* the reaction AlCl3I* → AlCl3* + I* on Al-terminated γ-TiAl(110): r2SCAN+rVV10//rev-vdW-DF2 (remark: this method puts whole depositions too far uphill; the slab's lower magnetic state isn't used) reaction energy with each species adsorbed separately -0.69 eV
* H-terminated Si(111) (one H per surface Si) after addition of 3.5 HCl per nm², recoil ejection of SiCl3 from the surface, kick along the outward normal to the group SiCl3 as a whole, which has 1 Si-Si bond to the surface and whose Si lies 1.10 Å below the highest atom, 1.15 nm² cell at 0 K, one trajectory after a recoil of 3.779 eV: r2SCAN molecular dynamics outward normal displacement Δz of SiCl₃ at 22.79 fs 0.51 Å, outward normal displacement Δz of SiCl₃ at 49.19 fs 1.02 Å, outward normal displacement Δz of SiCl₃ at 82.19 fs 1.52 Å, outward normal displacement Δz of SiCl₃ at 137.19 fs 2.01 Å
* non-crystalline InGaZnO₄, O atom (bonded to 1 In, 1 Ga and 1 Zn; 2.83 Å from the defect) at an O vacancy holding one H (charge +1; as H on metal; the missing O was bonded to 2 Ga and 1 Zn; nearest metals Zn at 2.2 Å, Ga at 2.2 Å, Ga at 2.4 Å, Zn at 2.8 Å and Ga at 3.2 Å): r2SCAN meta-GGA (remark: not checked against measurements; a learned potential made the glass; without the cell's charged background, about 0.2 eV higher per unit of positive charge; with the core hole its sign may differ) initial-state chemical shift of the O 1s binding energy from its mean in the defect-free film -0.16 eV, initial-state O 1s core-level binding energy shift relative to the same atom in the defect-free structure 0.02 eV
* rutile tin(IV) oxide, Zn incorporated on the Sn sublattice (Zn_Sn), with the pure elements as reservoirs: r2SCAN with HSE06 band edges + a polaron self-interaction correction (remark: not checked against measurements) defect formation energy with E_F halfway between the VBM and CBM 5.04 eV, stable charge state q at midgap E_F -1 e
* CuAu-type In₀.₅Ga₀.₅As, complex formed by C incorporated on the As sublattice and C incorporated on the As sublattice (C_As–C_As), In and Ga in alternate (001) planes (the real alloy is mostly random), charge +2: r2SCAN meta-GGA (remark: leaves out electrons in basins with no nucleus) Ga Bader charge (one atom, 3.9 Å from the defect center) 0.83 e, As Bader charge (one atom, 4.2 Å from the defect center) -0.69 e, Ga Bader charge (one atom, 4.2 Å from the defect center) 0.60 e, As Bader charge (mean of 2 atoms, 4.8 Å from defect centre) -0.69 e, As Bader charge (one atom, 5.0 Å from the defect center) -0.68 e, As Bader charge (one atom, 5.1 Å from the defect center) -0.69 e
* the reaction MoOF4* → MoF4* + O* on Mo(110): optB88-vdW//rev-vdW-DF2 (remark: the same calculation in rev-vdW-DF2 missed its lab check; the barrier may be too low, as DFT didn't follow the whole path; it probably has a faster way to split) forward activation barrier from the adsorbed reactant 0.12 eV, E_TS − E(gas-phase reactant) -3.59 eV
* loss of one H atom from adsorbed AlH₂I to the surface, forming AlHI* and H*, on Al-terminated Al₃Ta(110): RPBE//rev-vdW-DF2 (remark: this method puts whole depositions too far uphill) reaction energy with each species adsorbed separately 0.68 eV
* amorphous In-Zn-O with In:Zn = 1:3, O atom (bonded to 4 Zn; 3.77 Å from the defect) at interstitial H (charge -1; as a hydroxyl; nearest metals Zn at 2.2 Å, In at 2.4 Å, Zn at 2.5 Å, In at 2.6 Å and Zn at 2.6 Å): HSE06 on r2SCAN geometries (remark: such values missed their lab check; a learned potential made the glass; it may ionize in a larger cell; metals trap two of the electrons, and in HSE06 such forms are almost never as stable as charge +1; includes a lasting rearrangement of the glass) electric quadrupole coupling constant C_Q of the O-17 nucleus 3.08 MHz